{"compound": "V3As2Se3", "space_group": "P31m", "system": "neutral vanadium-on-As antisite defect, 24-atom cell, from the pure elements", "method": "AM05", "remark": "doubtful: it includes the strain energy of another functional's geometry", "defect formation energy [eV]": 0.4}
{"compound": "ordered HgTe0.75Se0.25", "space_group": "P-43m", "system": "neutral Se_Te, 32-atom cell, from the pure elements", "method": "MACE-MPA-0 (machine-learned potential)", "defect formation energy [eV]": 0.0}
{"compound": "Pb2ZrTiO6 (PZT 50/50)", "space_group": "Pm", "system": "neutral Ti_i, 30-atom cell, from the pure elements", "method": "GGA-PBE", "remark": "doubtful: it includes the strain energy of another functional's geometry", "defect formation energy [eV]": 2.2}
{"compound": "Cu10HfSr", "space_group": "P6/mmm", "system": "neutral V_Cu (site 2 of 3), 36-atom cell, from the pure elements", "method": "GGA-PBEsol", "defect formation energy [eV]": 1.1}
{"compound": "BC8 silicon", "system": "neutral V_Si, 32-atom cell, from the pure elements", "expt.": "Si (Fd-3m): vacancy formation energy 3.6 eV (EPR)", "method": "r2SCAN meta-GGA", "remark": "doubtful: it includes the strain energy of another functional's geometry", "defect formation energy [eV]": 2.4}
{"compound": "WTaTi2N2", "space_group": "P4mm", "system": "neutral V_N (next to 4 Ta, 1 Ti and 1 W), 24-atom cell, from the pure elements", "method": "GGA-PBEsol", "defect formation energy [eV]": 2.1}
{"compound": "CoScLiH5", "space_group": "P4/nmm", "system": "neutral Co_Li, 32-atom cell, from the pure elements", "method": "RPBE", "remark": "doubtful: it includes the strain energy of another functional's geometry", "defect formation energy [eV]": 2.5}
{"compound": "Cu2SO4 (cuprous sulfate)", "space_group": "Fddd", "system": "neutral S_Cu, 28-atom cell, from the pure elements", "method": "r²SCAN+rVV10", "defect formation energy [eV]": 1.0}
{"compound": "Ba2Hf7O16", "space_group": "R-3", "system": "neutral O vacancy (site 1 of 4), 25-atom cell, from the pure elements", "method": "SevenNet-0 (machine-learned potential)", "defect formation energy [eV]": 7.4}
{"compound": "Mo3CrN4", "space_group": "P-3m1", "system": "neutral Mo vacancy (site 1 of 2), 32-atom cell, from the pure elements", "method": "MACE-MPA-0 (machine-learned potential)", "defect formation energy [eV]": 1.1}
{"compound": "Al2CuAg", "space_group": "Pmmm", "system": "neutral V_Al, 32-atom cell, from the pure elements", "method": "PBE+D3(BJ)", "remark": "doubtful: it includes the strain energy of another functional's geometry", "defect formation energy [eV]": 0.4}
{"compound": "Zr2HfN3", "space_group": "P-3m1", "system": "neutral V_N (next to 3 Hf and 3 Zr), 24-atom cell, from the pure elements", "method": "AM05", "remark": "doubtful: it includes the strain energy of another functional's geometry", "defect formation energy [eV]": 3.8}
{"compound": "Co3NiFe8", "space_group": "Pm-3m", "system": "neutral Ni-on-Co antisite, 24-atom cell, from the pure elements", "method": "r2SCAN meta-GGA", "remark": "doubtful: it includes the strain energy of another functional's geometry", "defect formation energy [eV]": -0.1}
{"compound": "body-centered cubic lithium metal", "system": "neutral Li_i, 54-atom cell, from the pure elements", "method": "DFT-LDA", "remark": "doubtful: it includes the strain energy of another functional's geometry", "defect formation energy [eV]": 0.5}
{"compound": "Mg2CdZnTe4", "space_group": "Cm", "system": "neutral Te vacancy (next to 1 Cd, 2 Mg and 1 Zn), 32-atom cell, from the pure elements", "method": "GGA-PBE", "defect formation energy [eV]": 2.9}
{"compound": "Pb6SSe3Te2", "space_group": "Pm", "system": "neutral Se-on-Pb antisite (site 6 of 6), 24-atom cell, from the pure elements", "method": "GGA-PBEsol", "defect formation energy [eV]": 2.2}
{"compound": "MoWSTe3", "space_group": "P3m1", "system": "neutral S_W, 24-atom cell, from the pure elements", "method": "rev-vdW-DF2", "defect formation energy [eV]": 3.9}
{"compound": "GeSi5", "space_group": "P3m1", "system": "neutral F interstitial, 24-atom cell, Ge-rich", "method": "PET-MAD-S 1.6 (machine-learned potential)", "defect formation energy [eV]": -1.7}
{"compound": "GeSi2N4", "space_group": "Pm", "system": "neutral V_N (site 3 of 8), 28-atom cell, from the pure elements", "method": "MACE-MPA-0 (machine-learned potential)", "defect formation energy [eV]": 4.7}
{"compound": "BeSe (beryllium selenide)", "space_group": "P6_3mc", "system": "neutral V_Se, under -3% of biaxial strain in the (0001) plane, 36-atom cell, Se-rich", "method": "GGA-PBE", "remark": "doubtful: it includes the strain energy of another functional's geometry", "defect formation energy [eV]": 4.1}
{"compound": "AgCuAl", "space_group": "Imm2", "system": "neutral Cu vacancy, 27-atom cell, from the pure elements", "method": "AM05", "remark": "doubtful: it includes the strain energy of another functional's geometry", "defect formation energy [eV]": 0.5}
{"compound": "WN (tungsten mononitride)", "space_group": "P6_3mc", "system": "neutral V_N, 36-atom cell, W-rich", "method": "r2SCAN meta-GGA", "remark": "doubtful: it includes the strain energy of another functional's geometry", "defect formation energy [eV]": 1.3}
{"compound": "Al2Ru2LaB", "space_group": "P4/mmm", "system": "neutral V_B, 24-atom cell, from the pure elements", "method": "optB88-vdW", "remark": "doubtful: it includes the strain energy of another functional's geometry", "defect formation energy [eV]": 1.7}
{"compound": "Ba2AlTaO6", "space_group": "P4/mmm", "system": "neutral O vacancy (next to 1 Al and 1 Ta), 40-atom cell, from the pure elements", "method": "r2SCAN meta-GGA", "defect formation energy [eV]": 6.2}
{"compound": "Ni3CoTi2Si6", "space_group": "Amm2", "system": "neutral V_Ni (site 1 of 2), 24-atom cell, from the pure elements", "method": "GGA-PBEsol", "defect formation energy [eV]": 2.1}
{"compound": "LuLaCO", "space_group": "R3m", "system": "neutral V_Lu, 28-atom cell, from the pure elements", "method": "PET-OMat-S (machine-learned potential)", "defect formation energy [eV]": 5.4}
{"compound": "WSiC2", "space_group": "P6_3mc", "system": "neutral V_W, 32-atom cell, from the pure elements", "method": "LAK", "remark": "doubtful: it includes the strain energy of another functional's geometry", "defect formation energy [eV]": 1.5}
{"compound": "AlInO3", "space_group": "P6_3/mmc", "system": "neutral F_i, 30-atom cell, from the pure elements", "method": "GGA-PBE", "defect formation energy [eV]": -0.3}
{"compound": "VTaN2", "space_group": "P-6m2", "system": "neutral Vac_V, 36-atom cell, from the pure elements", "method": "revTPSS", "remark": "doubtful: it includes the strain energy of another functional's geometry", "defect formation energy [eV]": 4.7}
{"compound": "ordered PbS0.5Te0.5", "space_group": "R-3m", "system": "neutral Li_i, 28-atom cell, from the pure elements", "method": "GGA-PBEsol", "defect formation energy [eV]": -0.3}
{"compound": "HfNCl", "space_group": "Pmmn", "system": "neutral Cl vacancy, 24-atom cell, from the pure elements", "method": "MACE-MPA-0+D3(BJ) (machine-learned potential)", "defect formation energy [eV]": 3.5}
{"compound": "ZnO", "space_group": "F-43m", "system": "neutral Zn vacancy, 32-atom cell, Zn-rich", "method": "GGA-PBE", "defect formation energy [eV]": 5.3}